ferroelectric orthorhombic HfO2, W_Hf, total magnetic moment 1 μB for q = -3 and 0 μB for q = -4
functional: DFT (r2SCAN)
remark: such energies were too low in their lab check
vertical photoionization energy for electron emission from charge state -4: 1.45 eV
vertical luminescence energy for valence-band hole capture, initial defect charge -4: 3.49 eV